| crystal | symmetry | case | theory | remark | result | experimental value |
|---|---|---|---|---|---|---|
| Bi2Cl | C2/m | - | r2SCAN+D4 | - | cell volume per atom 34.3 Å³/atom | - |
| hexagonal lanthanum monobromide | P-6m2, #187 | - | r2SCAN+rVV10 | - | cell volume per atom 29.0 Å³/atom | - |
| orthorhombic Hg3In2Te5Br2 | Imm2, #44 | - | r2SCAN+rVV10 | - | ΔHf -0.40 eV per atom | - |
| monoclinic sodium tetrahydroxidozincate | P2_1/c, #14 | - | DFT-r2SCAN | - | cell volume per atom 9.5 Å³/atom | - |
| orthorhombic KPdTlAs2 | Cmcm, #63 | - | r2SCAN, of the electrons alone, at long wavelengths | - | birefringence 1.442; optical refractive index 4.458 | - |
| L12 LuAl3 | Pm-3m | element: Al | PBEsol, harmonic | - | lowest zone-centre optic phonon wavenumber calculated with PBEsol (negative when imaginary) 191 cm^-1; highest Γ-point phonon frequency without LO-TO splitting (PBEsol) 293 cm^-1; min ωph(q) over cell-doubling q (PBEsol, < 0 if imaginary) 102 cm^-1; PBEsol frequency of the most unstable phonon mode (negative, or 0 if no mode is unstable) 0 cm^-1; ω_max (PBEsol phonons) 306 cm^-1; mean vibrational frequency calculated with the PBEsol functional 211 cm^-1 | - |
| KGeCl3 | P21/m | - | r2SCAN+rVV10 | - | ΔHf -1.54 eV per atom | - |
| cubic potassium hexaboride | Pm-3m, #221 | - | DFT-r2SCAN | - | frequency of the highest optical mode at q = 0 neglecting LO–TO splitting 1224 cm^-1; lowest optical phonon frequency 219 cm^-1; r.m.s. frequency √⟨ω²⟩ of the vibrational modes 641 cm^-1 | - |
| rhombohedral LiPd | R-3m, #166 | - | DFT-r2SCAN | - | ΔHf -0.41 eV per atom | - |
| orthorhombic Y3Ru6Sn5 | Immm, #71 | - | DFT-r2SCAN | - | total magnetic moment per atom 0.00 μ_B/atom | - |
| vacancy-ordered double perovskite rubidium hexachlorotellurate(IV) | - | - | r2SCAN+rVV10 | - | ΔHf -1.56 eV per atom | formation enthalpy -1.425 eV/atom (single crystal, 298 K) |
| monoclinic AuSnAs | Cc, #9 | - | optB86b-vdW | - | total magnetic moment per atom 0.00 μ_B/atom | - |
| orthorhombic dilithium metasilicate | Cmc2_1, #36 | - | DFT-r2SCAN | - | total magnetic moment per atom 0.00 μ_B/atom | - |
| hexagonal NbNi4Ga4 | P6_3/mmc, #194 | - | DFT-r2SCAN | - | shear modulus 78 GPa; Young's modulus of elasticity 202 GPa | - |
| tetragonal KCu2Se2 | I4/mmm, #139 | - | phonons alone in r2SCAN, at 300 K | - | r2SCAN electron mean free path at 300 K 5.2 nm | - |
| rhombohedral CsPt2Se3 | R-3m, #166 | - | DFT-HSE06 | - | calculated minimum direct band gap 1.76 eV | - |
| Rb2AlBO4 | F-43m | - | DFT-r2SCAN | - | cell volume per atom 13.0 Å³/atom | - |
| orthorhombic ordered GaSb0.2P0.8 | Imm2, #44 | - | DFT-HSE06 | - | total magnetic moment per atom 0.00 μ_B/atom | - |
| ThNi3Zn2 | P6/mmm | - | DFT-r2SCAN | - | total magnetic moment per atom 0.00 μ_B/atom | - |
| tetragonal ZnAu2Cl4 | I-4, #82 | - | r2SCAN+rVV10 | - | calculated energy gap 1.11 eV | - |
| tetragonal TcSb2 | I4/mcm, #140 | - | DFT-r2SCAN | - | calculated energy gap 0.00 eV | - |
| AgNbMoO6 | P-1 | - | r2SCAN with independent particles and HSE06's gap, at 589 nm | - | birefringence at 589 nm (if below the direct band gap) 0.372; sub-direct-gap refractive index n(589 nm) 2.41 | - |
| LaScO3 | R3c | - | DFT-r2SCAN | without LO-TO splitting | ω_max(Γ) 693 cm^-1 | - |
| Cd2SiS4 | I-4 | - | DFT-r2SCAN | - | me* 0.28 m_e | - |
| hexagonal Y3B2 | P-6m2, #187 | - | DFT-r2SCAN | - | ΔHf -0.32 eV per atom | - |
| triclinic CoSCl8 | P1, #1 | - | DFT-r2SCAN | - | cell volume per atom 25.7 Å³/atom | - |
| orthorhombic caesium lead chloride | Pnma, #62 | - | DFT-r2SCAN | - | ΔHf -1.78 eV per atom | - |
| rhombohedral LiHfSe2 | R-3m, #166 | - | r2SCAN+rVV10, for the best-conducting or the mean polarisation | - | ħω at interband Im ε = 1 (best-conducting or mean polarization) 2.33 eV; ħω_p of the lowest plasmon (most conductive polarisation or polarisation average) 1.75 eV | - |
| Rh2IrPt4Cu2 | C2/m | - | r2SCAN+rVV10 | - | mass per unit volume 17.25 g/cm^3; cohesive energy of the solid 5.81 eV per atom; DOS at EF 1.165 per eV per atom | - |
| monoclinic zirconium nitride iodide | P2_1/c, #14 | temperature: 300 | Boltzmann equation in r2SCAN+rVV10 | - | directionally averaged lattice thermal conductivity κL at 300 K from the r2SCAN phonon BTE 5.89 W/m-K | - |
| orthorhombic La2Ir3Ge4 | Cmcm, #63 | - | DFT-r2SCAN | - | ΔHf -0.88 eV per atom | - |
| tetragonal Ni5Be2H2 | I4/mmm, #139 | - | DFT-PBEsol | - | ρ(300 K) 5.8 μΩ-cm | - |